rutile-type TiO2 with 2 Sc and 1 W substituted on the Ti sublattice per 16-formula-unit cell, lowest-energy configuration found, relaxed to zero stress, space group Cm / r²SCAN+rVV10 (remark: not checked against measurements; the rutile cell can't hold a distortion that may lower it) / mean distance between titanium and its coordinating neighbours: 1.954 angstrom / shortest nearest-neighbour bond length at Ti sites: 1.812 angstrom / ECN of Ti: 5.9 / maximum titanium offset with respect to its site in the ideal structure: 0.12 angstrom / mean distance between tungsten and its coordinating neighbours: 1.911 angstrom / shortest nearest-neighbour bond length at W sites: 1.896 angstrom
anatase TiO2 co-doped with 1 In on Ti and 1 Cl on O sites per 16 formula units, most stable of the arrangements considered, mechanically free, symmetry Pm / r²SCAN+rVV10 (remark: not checked against measurements) / mean distance between titanium and its coordinating neighbours: 1.946 angstrom / ECN of Ti: 5.7 / mean distance between indium and its coordinating neighbours: 2.108 angstrom / ECN of In: 5.2